First-principles data

When TiSrO3 in Ima2 is calculated with r2SCAN meta-GGA, the density is 5.10 g/cm³, the energy above competing phases is -47 meV/atom and the cohesive energy is 6.45 eV/atom. Experiment gives TiSrO3 (isometric, Pm-3m) a density of 5.13 g/cm³ (single crystal).
When CdBiO2I in Cmcm is calculated with r²SCAN+rVV10 (remark: without LO-TO splitting), the top optical phonon is 552 cm-1.
We ran HSE06 hybrid DFT on YbSr3S4 in Pm-3m and found that its calculated least direct gap is 1.82 eV.
We ran r2SCAN meta-GGA on IrLi3 in P6/mmm and found that its net moment is 0.00 μB/atom.
We ran r²SCAN+rVV10, from the Fermi surface on CoLuC in P42/mmc and found that its mean plasma frequency is 2.64 eV.
When CrSeBr in P42/mmc is calculated with r2SCAN meta-GGA, the energy of formation is -0.93 eV/atom.
We ran r²SCAN+rVV10 on ZnCl2 in R3 and found that its largest coupling of a longitudinal thickness vibration is 2.2 %, its largest longitudinal piezoelectric strain coefficient is 7.1 pC/N, its largest longitudinal piezoelectric stress coefficient is 0.15 C/m², its largest longitudinal piezoelectric voltage coefficient is 173.9 mV m/N, its hydrostatic piezoelectric coefficient is 0.9 pC/N and its largest piezoelectric shear coefficient is 12.6 pC/N.
We ran DFT-LDA on AlSiS4 in I-4 and found that its depth of absorption at 30.4 nm by TDDFT is 362.4 nm, its depth of absorption at 58.4 nm by TDDFT is 20.6 nm, its reflectance at 30.4 nm by TDDFT is 0.23 %, its reflectance at 58.4 nm by TDDFT is 10.0 % and its depth of absorption at 30.4 nm over that at 58.4 nm is 17.6.
We ran r²SCAN, from the Fermi surface on PdRuNa2As2 in P4/nmm and found that its mean plasma frequency is 3.31 eV.
We ran HSE06 hybrid DFT on CsAuO2H2 in P1 and found that its calculated least direct gap is 4.93 eV and its calculated band gap with spin-orbit coupling is 4.67 eV.
We ran r²SCAN+rVV10 on Co4LaCaB4 in P4/mmm and found that its net moment is 0.00 μB/atom.
When Cs2ZnF4 in Pnma is calculated with r2SCAN meta-GGA, the static permittivity is 9.7.
We ran Boltzmann equation in r²SCAN on Tm2LiPS2 in R3m (temperature: 300) and found that its mean lattice thermal conductivity at 300 K by the Boltzmann equation in r2SCAN is 5.60 W/(m K), its lattice thermal conductivity in r2SCAN at 300 K in the worst direction is 1.87 W/(m K), its ratio of the lattice thermal conductivity in r2SCAN at 300 K in the best direction to that in the worst is 4.0, its mean width of the phonons, as a share of their frequency, in r2SCAN at 300 K is 2.1 % and its share of the lattice thermal conductivity that is tunnelling between modes at 300 K by the Boltzmann equation in r2SCAN is 3 %.
When AuCaCl3 in P2/m (gap: HSE06, wavelength: 589, thickness: 500) is calculated with r²SCAN+rVV10 with independent particles and HSE06's gap, at 589 nm, the refractive index at 589 nm, if that lies below the direct gap is 1.81 and the birefringence at 589 nm, if that lies below the direct gap is 0.186.
When K4P3H7 in R3 is calculated with r2SCAN meta-GGA (remark: without LO-TO splitting), the top optical phonon is 2358 cm-1.
When RuOsSi2 in P21 is calculated with r2SCAN meta-GGA, the energy of formation is -0.53 eV/atom.